Simulation summary

## Pt7Ge (space group Fm-3m), neutral Pt vacancy (V_Pt) (next to 2 Ge and 10 Pt), calculated in a cell of 32 atoms
r2SCAN+SOC results
density of states within about 0.4 eV of the Fermi level: 0.866 states/eV per atom

## BaAu2GaSi (space group P4/nmm), neutral Si vacancy (V_Si), calculated in a cell of 30 atoms
PBEsol results
density of states within about 0.4 eV of the Fermi level: 0.448 states/eV per atom

## cobalt (Co) (space group Fm-3m), Cd at a substitutional site (Cd_Co), sublattice concentration 1/27
LDA results
density of states within about 0.4 eV of the Fermi level: 1.214 states/eV per atom
spin polarisation near the Fermi level: -56.78 %
net spin moment of the cell: 41.26 μB
largest spin moment on one atom: 1.646 μB

## Ti3TaC (space group C2/m)
r2SCAN+SOC results
density of states within about 0.4 eV of the Fermi level: 0.879 states/eV per atom